- Ti_Ga-doped α-Ga2O3 (R-3c) at 3.12% Ga-site occupancy (1.3×10^21 cm^-3), periodic array of neutral dopants, at the undoped r2SCAN lattice, site symmetry 1, no spin-orbit coupling: r²SCAN (remark: not checked against measurements; another form is close in energy, and other methods may prefer it; dopant states pin the Fermi level, so the carrier count is an estimate) mean energy of the third-lowest minority-spin Ti d level in the conduction band (above the valence band edge) 7.07 eV, bottom of the third-lowest minority-spin Ti d level in the conduction band (above the valence band edge) 6.94 eV, top of the third-lowest minority-spin Ti d level in the conduction band (above the valence band edge) 7.17 eV, filling of the third-lowest minority-spin Ti d level in the conduction band 0.0 %, share on Ti of the third-lowest minority-spin Ti d level in the conduction band 31 %